First-principles data

[transition-state theory on r2SCAN+rVV10] OH-terminated monoclinic HfO2(-111) (2.3 terminal and 2.3 bridging OH nm⁻²), bis(ethylcyclopentadienyl)ruthenium adsorbed, 1.31 nm² cell, gas at 10 Pa (remark: not checked against measurements): log10(equilibrium coverage) of the molecularly adsorbed species at 250 °C, as a fraction of sites and with reactions neglected = -3.6
[optB88-vdW//r2SCAN+rVV10] clean W(110), reaction [C2H5O]* + Mo(cht)(CO)3 → [C2H5O]Mo(cht)(CO)2* + CO (Mo(cht)(CO)3 = tricarbonyl(cycloheptatriene)molybdenum) at a full inhibitor layer of ethanol (bound by EtOH → C2H5O* + ½ H2; 6.7 per nm²), 1.48 nm² cell (remark: not checked against measurements; from a constrained structure, not a true saddle): ΔE_TS (vs. separated reactants) = 4.16 eV, E_a from the adsorbed state = 4.90 eV
[optB88-vdW//r2SCAN+rVV10] methyl-functionalized amorphous SiO2 representing SiOCH (Si-CH3 density 2.8 nm⁻², OH density 1.4 nm⁻²) after the surface reaction O-H* + WCl5 → O-WCl4* + HCl, H2 adsorbed, 1.45 nm² cell (remark: not checked against measurements; one patch of a glass that a learned potential made; the reference surface relaxed to a lower form; the slab may have a lower form): adsorption energy of the intact molecule, negative when bound = -0.04 eV
[r2SCAN+rVV10] clean Ru(0001), reaction RuO4 → RuO4* (between the inhibitors) at a full inhibitor layer of 1-octanethiol (bound by OctSH → C8H17S* + ½ H2; 5.7 per nm²), 1.57 nm² cell (remark: not checked against measurements; the inhibitors move aside, over an unknown barrier; the top may be a constrained point on the way into the layer): ΔE_TS (vs. separated reactants) = -0.18 eV
[transition-state theory on rev-vdW-DF2//r2SCAN+rVV10] clean TiN(100), reaction [C8H17O3P]H* + Ru(EtCp)2 → [C8H17O3P]Ru(EtCp)* + EtCpH (Ru(EtCp)2 = bis(ethylcyclopentadienyl)ruthenium) at a full inhibitor layer of octylphosphonic acid (bound by OctPO3H2 → PC8H18O3* + ½ H2; 5.0 per nm²), less one molecule per cell,, 1.78 nm² cell, gas at 10 Pa (remark: not checked against measurements; a lower path may exist; from a constrained structure, not a true saddle; its electronic state is in doubt; with estimated vibrations): log10 of the forward rate constant from the adsorbed state (s⁻¹) at 250 °C = -61.3